Calculations on ilmenite-type VCuO3 [#148] with DFT (PBEsol) yield a volume of 9.7 Å³ per atom.
Calculations on cubic ZnMn3O4 [#215] with HISS (remark: not the ground state; doubtful) yield a calculated band gap of 1.56 eV.